| Crystal | Symmetry | Functional | C$_{46}$ [GPa] |
|---|---|---|---|
| ordered TiTe$_{1.5}$S$_{0.5}$ | Pm | r2SCAN+rVV10 | 4.9 |